{"compound": "hexagonal WC", "space_group": "P-6m2", "system": "(10-10) surface", "method": "r²SCAN", "ΔE_H* (r2SCAN) [eV]": -1.55}